Within rev-vdW-DF2//r²SCAN+rVV10, the reaction O-AlMe(OH)* + H2O → O-Al(OH)2* + CH4 (co-reactant's ligand exchange; following O-H* + AlMe3 → O-AlMe2* + CH4 and then O-AlMe2* + H2O → O-AlMe(OH)* + CH4; the grafted Al is bonded to one O and one OH of the surface) on low-cristobalite SiO2(101) carrying 4.9 single (Q³) SiOH groups per 100 Å² (1.63 nm² cell) (remark: r2SCAN+rVV10 missed its lab check on barriers) is found to have an E_act (adsorbed reactants → TS) of 1.29 eV, a transition state energy ETS referenced to the non-interacting reactants of 0.28 eV and a reverse activation energy relative to the adsorbed products of 1.71 eV.